rev-vdW-DF2 gives the band of the Si-Si stretch of SiH2 bonded to two Si (mixed with the Si-Si stretch of SiH3 bonded to Si; one mode per cell) at the reacting site before the step Si2H5* → SiH* + SiH4(g) (at two bonded surface atoms (Si-Si2H5 and Si-H)) on otherwise hydrogen-covered silicon (110) face (simulation cell of 1.3 nm²) (remark: not checked against measurements; less sure, as it couples to atoms that were held) an IR intensity per cell with the field normal to the surface of 0.0 km/mol.
PBEsol predicts that the band of the Ga-O stretch of OH bonded to Ga (one mode per cell) at the reacting site before the step O-AlCl2* + H2O → O-AlCl(OH)* + HCl (earlier: AlCl3 monomer binds at O-H and loses Cl as HCl) on amorphous InGaZnO4 surface model (OH coverage = 6.9 nm⁻²) (simulation cell of 1.2 nm²) (remark: not checked against measurements; one small patch, and a learned potential made the glass) has an IR intensity per cell with the field normal to the surface of 5.7 km/mol.
r²SCAN+rVV10 gives the band of the antisymmetric Si-N stretch of NH2 bonded to two Si (one mode per cell) at the reacting site before the step N-MoCl4* + NH3 → N-MoCl3(NH2)* + HCl (earlier: MoCl5 binds at N-H and loses Cl as HCl; one surface proton had also moved) on (0001) surface of β-Si3N4 bearing 6.0 NH2 and 6.0 NH per square nanometer (simulation cell of 1.5 nm²) (remark: not checked against measurements; less sure, as it couples to atoms that were held) an IR intensity per cell with the field normal to the surface of 0.6 km/mol.
PBEsol gives the band of the symmetric C-H stretch of CH3 bonded to N (6 modes per cell) at the reacting site after the step Mg-O-H* + Hf(NMe2)4 → Mg-O-Hf(NMe2)3* + HNMe2 (earlier: MgCp2 binds at O-H and loses Cp as CpH, then H2O replaces the grafted group's Cp with OH, releasing CpH) on α-cristobalite SiO2(101) with 4.9 single silanols per nm² (1.6 nm² cell) (remark: not checked against measurements; the product may have lower forms) an IR intensity per cell with the field normal to the surface of 140 km/mol.
r²SCAN+rVV10 gives the band of the bend of GeH bonded to three Ge (2 modes per cell) at the reacting site after the step GeH4(g) → GeH3* + H* (at the two atoms of one dimer (bare Ge and bare Ge)) on clean Ge(001)-2×1 (2.6 nm² cell) (remark: not checked against measurements; the product may have lower forms) an IR intensity per cell with the field normal to the surface of 0.3 km/mol.
rev-vdW-DF2 gives the band of the in-plane vibration of H bonded to three Mo (mixed with the up-and-down vibration of H bonded to three Mo; the lower in wavenumber of 2 such; one mode per cell) at the reacting site after the step Et* → CH2=CH2* + H* (earlier: Et is adsorbed alone) on clean Mo(110) (simulation cell of 1.1 nm²) (remark: not checked against measurements; the product may have lower forms) an IR intensity per cell with the field normal to the surface of 0.2 km/mol.
rev-vdW-DF2 predicts that the band of the antisymmetric Hf-O stretch of OH bonded to two Hf (one mode per cell) at the reacting site after the step O-H* + HfCl4 → O-HfCl3* + HCl on amorphous HfO2 with 6.7 OH per nm² (1.2 nm² cell) (remark: not checked against measurements; one small patch, and a learned potential made the glass; the product may have lower forms) has an IR intensity per cell with the field normal to the surface of 39 km/mol.
rev-vdW-DF2 predicts that the band of the bend of CH bonded to two C and two Ru (mixed with the skeletal bend at CH bonded to two C and two Ru; bend of CH bonded to two C and Ru; the lower in wavenumber of 2 such; one mode per cell) at the reacting site after the step RuCp2 → Ru(C5H5)* + C5H5* on clean Ru(0001) (simulation cell of 1.0 nm²) (remark: not checked against measurements; the product may have lower forms) has an IR intensity per cell with the field normal to the surface of 2.0 km/mol.